First-principles data

## a-Al₂O₃ with OH coverage of 7.2 nm⁻², C atom (bonded to 3 H and C; one of 3 alike) of intact adsorbed (3-aminopropyl)triethoxysilane, at a coverage of 0.45/nm²
r2SCAN+rVV10 results
remark: one small patch, and a learned potential made the glass; the surface is metastable, as it has a lower form
bond length C-H: 1.09 Å
bond length C-C: 1.51 Å
height above the adsorbate-free surface's top heavy atom: 2.4 Å

## monoclinic hafnium(IV) oxide, hydrogen–tantalum defect pair (Hᵢ–Ta_Hf), charge state -1, C1 symmetry
HSE06 at r2SCAN's lattice results
bond length H-Ta (at the defect): 1.796 Å

## zinc monoxide, vacancy–silver defect pair (V_O–Ag_Zn), total magnetic moment 1 μB for q = 0 and 0 μB for q = -1
r2SCAN results
remark: one charge is never the lowest (negative U); this method missed its lab check
transition level above valence band (0/-1): 0.75 eV
transition level below conduction band (0/-1): 0.51 eV

## third transition state in the aqueous cleavage of the Si-O bond of Si-OH at a corner of the cage Si4O6, whose other corners bear H (a cluster model of SiO2) by HF2⁻, 3 further explicit waters, etchant at 1 mol/L, associative path; at this point: Si-O breaks
ωB97M-V/SMD//B3LYP-D4 results
Si-O Wiberg bond order (bond to the leaving group): 0.07
intrinsic atomic orbital charge on the central Si: 1.94 e
intrinsic atomic orbital charge on the leaving O: -0.75 e

## amorphous oxide with a metal composition of In:Ga:Zn = 4:1:1, O atom (bonded to 4 In; 2.90 Å from the defect) at an O vacancy holding one H (charge -1; as H on metal; the missing O was bonded to 4 In; nearest metals In at 1.6 Å, In at 2.0 Å, In at 2.3 Å, In at 2.7 Å and In at 3.8 Å)
LAK on r2SCAN geometries results
remark: such values missed their lab check; a learned potential made the glass; it may ionize in a larger cell; metals trap two of the electrons, and in HSE06 such forms are almost never as stable as charge +1
quadrupole coupling C_Q of ¹⁷O: -2.55 MHz

## amorphous oxide with a metal composition of In:Ga:Zn = 2:1:1, O atom (bonded to 1 Ga and 3 Zn; 2.97 Å from the defect) at an O vacancy (charge +2; the missing O was bonded to 1 In, 2 Ga and 1 Zn; nearest metals In at 1.9 Å, Ga at 2.2 Å, Zn at 2.2 Å, Ga at 2.3 Å and Zn at 2.9 Å)
LAK on r2SCAN geometries results
remark: such values missed their lab check; a learned potential made the glass
quadrupole coupling C_Q of ¹⁷O: -1.91 MHz

## aqueous-phase Si–O bond scission in the SiO₂ cluster model Si(OSiH₃)₃-OSiH₃ by HF in the presence of HCl, reactants plus 3 explicit H2O, preformed etchant complex conc. 1 M, associative mechanism, alt. to lowest path found
ωB97M-V/C-PCM//B3LYP-D4 results
remark: this method missed its lab check
Gibbs energy barrier at 25 °C (largest rise from the reactants or any minimum reached first): 85.1 kJ/mol

## amorphous In-Zn oxide (In:Zn = 2:1), O atom (neighbours Zn at 2.10 Å (which has 4 O), In at 2.13 Å (5 O), In at 2.15 Å (6 O), In at 2.21 Å (6 O)), defect-free, quenched sample 2, 1 eV broadening, energy scale calibrated to ZnO's measured peak
r2SCAN with half a core hole results
remark: such values missed their lab check; a learned potential made the glass
onset of the O K-edge absorption (where the cross-section reaches 0.25 Mb): 531.30 eV
centroid of the O K-edge absorption (over 528 to 548 eV): 538.42 eV
peak energy of the O K-edge absorption (1st of 4 peaks): 533.4 eV
peak energy of the O K-edge absorption (2nd of 4 peaks): 537.4 eV
peak energy of the O K-edge absorption (3rd of 4 peaks): 540.4 eV
peak energy of the O K-edge absorption (4th of 4 peaks): 545.4 eV

## silicon carbodiimide nitride in Aea2, rhenium on the carbon site (Re_C)
DD-RSH-CAM results
distance from the Re atom to its nearest neighbour, N (charge -1): 1.74 Å
displacement of the Re atom from the lattice site (charge -1): 1.16 Å
distance from the Re atom to its nearest neighbour, N (charge -3): 1.73 Å
displacement of the Re atom from the lattice site (charge -3): 1.12 Å
distance from the Re atom to its nearest neighbour, N (charge -5): 1.74 Å
displacement of the Re atom from the lattice site (charge -5): 1.09 Å

## hexagonal germanium(IV) oxide, hydrogen–nitrogen defect pair (Hᵢ–N_O), charge 0, C1 symmetry, local vibrational mode: the highest of 3, mainly a stretch of N-H
r2SCAN results
harmonic wavenumber: 3417 cm-1
harmonic wavenumber (D in place of the defect's H): 2496 cm-1
harmonic wavenumber (¹⁵N in place of ¹⁴N at the defect's N): 3410 cm-1

## low quartz (silicon(IV) oxide), vacancy–fluorine defect pair (V_O–F_O), spin-polarized, total moment 1 μB at charge state +2 and 0 μB at charge state +1, not the lowest-energy structure but a metastable one at charge state +2
HISS results
remark: one charge is never the lowest (negative U); the pair isn't bound at some charges; such values missed their lab check
effective phonon energy (charge +2, along the +2/+1 configuration coordinate): 23 meV
relaxation energy (charge +1, from the geometry of charge +2): 3.12 eV
Huang Rhys factor (charge +1, from the geometry of charge +2): 63
effective phonon energy (charge +1, along the +2/+1 configuration coordinate): 46 meV
emission width at 0 K (electron capture at charge +2): 0.80 eV

## ferroelectric o-phase (Pca21) Hf₀.₅Zr₀.₅O₂ (001) layer between two grounded Mo (110) contacts, 8 cation planes thick, ordered alloy, bcc Mo strained to fit the film, abrupt single-domain model, polarization counted from cubic fluorite, with Sr in place of all the outermost cations and 1 O removed for each outermost cation at its top interface, polarized toward the top interface
LDA on r2SCAN+rVV10 geometries results
remark: not checked against measurements; the film became distorted at an interface
shift of the top interface's electron barrier from the stoichiometric interface's: 1.00 eV

## clean (0001) surface of ruthenium, N atom (bonded to C and W, and to 2 Ru of the surface) of intact adsorbed W(NtBu)2(NMe2)2, at a coverage of 0.63/nm²
r2SCAN on r2SCAN+rVV10 geometries results
remark: partly dissociated, with a bond stretched by over 18%; at best metastable, as a reacted form is lower
Bader charge of N (ground state): -1.15 e
Bader charge of N (with the core hole, counting its charge): -1.14 e
adsorbate's gain of Bader electrons with the core hole (which overstates the charge transfer): 0.85

## bare MgO(100) slab, one impact of a neutral 25 eV Ar atom, incident along the normal, aimed at a point 0.1 Å from the middle of the widest gap between the top atoms, on a line that passes 1.40 Å from O at the top and 1.45 Å from Mg at the top, slab at 0 K, depths below the host's highest atom, negative above it
r2SCAN molecular dynamics results
remark: the total energy wasn't well conserved; one trajectory, not a mean
kinetic energy of the slab (at 217.7 fs): 4.79 eV

## OOH* on Cl-precovered Rh(111), 6.0 Cl nm⁻², supercell area of 1.01 nm²
r2SCAN+rVV10//rev-vdW-DF2 results
remark: the same calculation in rev-vdW-DF2 missed its lab check on clean surfaces; an adsorbed state may be short-lived; the slab's lower magnetic state isn't used
formation energy (against H2O(g) and H2(g)): 3.62 eV

## 4H-carborundum, zirconium on the carbon site (Zr_C), 4H structure, zirconium off-center at the quasicubic carbon site, in the +2 charge state
r2SCAN + T-matrix results
remark: not checked against measurements; the defect's scattering is probably a little low; a charged defect's resonance can depend on the cell's size
lowest resonant phonon-scattering frequency (sharp or broad, from the scattering phase shifts): 2.8 THz

## HfSiO4 in I41/amd, B on Si's site next to F on O's site, charge -1, spin 1/2, about Cs symmetry, nucleus: B with 3 O at 1.44 to 1.46 Å, part of the defect and with the most spin
DD-PBE0 on HSE06 geometries results
remark: this charge is never the stable one; the sign means little, as η is near 1
quadrupole coupling eQVzz/h of ¹¹B: -0.57 MHz

## amorphous oxide with a metal composition of In:Ga:Zn = 1:3:2, Zn atom (bonded to 4 O at 1.88 to 2.04 Å), melt-quench model no. 8, without defects
r2SCAN with semicore states results
remark: such values missed their lab check; a learned potential made the glass
quadrupole coupling C_Q of ⁶⁷Zn: -25.5 MHz

## α-beryllium monoxide, tungsten on the beryllium site (W_Be)
r2SCAN results
remark: the spin is unsure
unpaired electrons (charge +4): 0.0
unpaired electrons (charge +3): 1
unpaired electrons (charge +2): 2
unpaired electrons (charge 0): 0.0
unpaired electrons (charge -1): 1
unpaired electrons (charge -2): 0.0

## amorphous ternary oxide containing indium and zinc in a mole ratio of 1 to 1, O atom (neighbours Zn at 1.94 Å (which has 5 O), In at 2.09 Å (5 O), In at 2.19 Å (6 O), In at 2.19 Å (6 O)), defect-free, melt-quenched sample 3, broadened by 1 eV, energy scale aligned to the experimental peak of ZnO
r2SCAN with a full core hole results
remark: such values missed their lab check; a learned potential made the glass
onset of the O K-edge absorption (where the cross-section reaches 0.25 Mb): 532.29 eV
centroid of the O K-edge absorption (over 528 to 548 eV): 538.18 eV
peak energy of the O K-edge absorption (1st of 2 peaks): 534.5 eV
peak energy of the O K-edge absorption (2nd of 2 peaks): 537.3 eV

## HNMe2 adsorbed on bare zinc-blende ZnS(110), associative (non-dissociative) adsorption at 0.82 nm⁻²
r2SCAN+rVV10 results
shortest bond from adsorbate N to surface Zn: 2.10 Å
largest change in C-N bond length on adsorption: 0.021 Å
largest change in C-H bond length on adsorption: -0.014 Å

## amorphous oxide with a metal composition of In:Ga:Zn = 2:1:3, O atom (bonded to 4 Zn; 2.43 Å from the defect) at an O vacancy holding two H (charge 0; as two H on metals; the missing O was bonded to 2 In and 2 Zn; nearest metals In at 2.2 Å, In at 2.2 Å, Zn at 2.4 Å, Zn at 3.1 Å and Zn at 3.1 Å)
HSE06 on r2SCAN geometries results
remark: such values missed their lab check; a learned potential made the glass
quadrupole coupling C_Q of ¹⁷O: 2.70 MHz

## Si dangling bond backed by Si_2O, with added CH₃, in the interface region of HfO₂ on a Si(001) substrate, 0.5 Å inside the Si from interface 1, where its top (001) surface meets HfO₂
HISS results
remark: one site in one model; shallow levels aren't counted; a lower structure may be missing
stable charge across the gap of Si: 0.00 e

## gaseous La(NEtMe)2(OH), name: bis(ethylmethylamido)(hydroxo)lanthanum
G0W0@ωB97X-D3(BJ)//ωB97X-D3(BJ) results
remark: not checked against measurements
binding energy of occupied level 13 (counted from the highest, with levels of like energy grouped): 15.5 eV
binding energy of occupied level 14 (counted from the highest, with levels of like energy grouped): 18.6 eV
binding energy of occupied level 15 (counted from the highest, with levels of like energy grouped): 20.9 eV
binding energy of occupied level 16 (counted from the highest, with levels of like energy grouped): 23.5 eV
binding energy of occupied level 17 (counted from the highest, with levels of like energy grouped): 24.3 eV
binding energy of occupied level 18 (counted from the highest, with levels of like energy grouped): 24.8 eV